BiNbO6Sr2 (Amm2) by GGA-PBEsol → volume 22.9 Å³ per atom
CdZnTe2 (I-42d) by GGA-PBEsol → volume 30.7 Å³ per atom
rock-salt AlAs (Fm-3m) by GGA-PBE → DOS near EF (about ±0.2 eV) 0.418 states/eV per atom, average electron speed at the Fermi level 7.398 10⁵ m/s, polycrystalline shear modulus in the Voigt-Reuss-Hill approximation 33.66 GPa, polycrystalline Young's modulus (Hill) 88.91 GPa, relative energy vs. the P63/mmc polymorph 31.74 meV/atom [experiment: AlAs (F-43m): shear modulus 42.4 GPa, Young's modulus 116 GPa]
CdMgS3Zn (P3m1) by GW (G₀W₀@PBE) → calculated min. direct gap 2.682 eV